Calculated properties

Within DFT (PBEsol), Co substituting for Zr in Ruddlesden-Popper Ba2ZrO4 in I4/mmm (1 in 5) is found to have a total magnetization of the cell of 1 μB and a maximum local spin moment of 0.740 μB.

Within DFT (PBEsol), the (101) surface plane of Ir5CrV4 in P4/mmm, #123 (10.7 Å film) is found to have a specific surface energy of 3.1 J m⁻².

Within r2SCAN+D3(BJ), a sheet of Lu2SnCl2 in P-3m1 (1 layer) is found to have a cleavage energy Ecl of 0.2 J m⁻².

Within DFT (PBEsol), the point defect Pt_{Rh} (site 1 of 2) in Rh2Mo in Pnma, #62 (1 in 16) is found to have a substitutional energy of -0.2 eV.

CuNi2Zr in I4/mmm, #139 was studied in HISS, where its DOS near EF (about ±0.4 eV) equals 0.303 states/eV per atom.

Within DFT (r2SCAN), the (010) surface plane of Sc6Se5S in C2/m, #12 (17.1 Å film) is found to have an average distance from each atom to its closest neighbor of 2.566 Å, a z_max − z_min of the slab's atomic positions of 15.60 Å and a shortest interatomic distance of 2.420 Å.

The (110) surface plane of Heusler GaRu2Mn (4.2 Å film) was studied in DFT (PBEsol) (remark: not the ground state; doubtful), where its DOS near EF (about ±0.2 eV) equals 0.916 states/eV per atom.

A 2D sheet of Bi2Sb4SeTe8 in C2/m, #12 (2 layers) was studied in r2SCAN+D3(BJ), where its cleavage energy Ecl equals 0.3 J m⁻².

Within DFT (r2SCAN), the (010) surface plane of NbZr3HfN5 in Imm2, #44 (6.8 Å film) is found to have a DOS near EF (about ±0.2 eV) of 0.341 states/eV per atom.

Hf3Sr3HO8 in I4, #79 (far pair) was studied in DFT-LDA (remark: doubtful), where its total magnetization of the cell equals 0.306 μB and its maximum local spin moment equals 0.063 μB.

The (11-20) surface of Al3B2As5 in R3m (7.5 Å film) was studied in DFT (PBEsol), where its E_vac − E_VBM equals 5.2 eV.

The point defect S_{Te} (next to 2 Cd and 2 Mg) in Cd3MgTe4 in Amm2, #38 (1 in 16) was studied in MACE-MPA-0 (machine-learned potential), where its substitutional energy equals -0.5 eV.